DFT results

Nb₂RuNi [P4/mmm, No. 123] | r2SCAN+rVV10 | mean atomic volume: 14.8 Å3/atom
HfNbMo2N4 [P3m1] | SevenNet-l3i5 (machine-learned potential) | enthalpy of formation: -0.79 eV/atom
C₃Si₅ [R3m, No. 160] | MS-PBEl | mean density of states in a window of roughly ±0.2 eV centred on EF: 0.146 states/eV per atom
scheelite-type yttrium orthovanadate [I4₁/a, No. 88], -1% (100) biaxial strain | r²SCAN | strain energy Es: 1.686 meV atom⁻¹ | average in-plane stress (σxx + σyy)/2 (tensile > 0): -2.296 GPa
Cu2Si [Fm-3m] | vdW-DF3-opt1 | lowest ω_opt(Γ) (< 0 if imaginary): 165.0 cm-1
Hg4ZnSe2Te3 [R3m], -1% biaxial strain in the (11-20) plane | GAM | strain energy Es: 1.199 meV atom⁻¹ | average in-plane stress (σxx + σyy)/2 (tensile > 0): -0.506 GPa
Sc₂Sn [P6₃/mmc, No. 194] | SevenNet-l3i5 (machine-learned potential) | mean atomic volume: 22.9 Å3/atom
HgPbS₂ [P4̄m2, No. 115], under 0.5 GPa | rVV10 (remark: without LO-TO splitting) | highest optical phonon frequency at Γ: 243 cm-1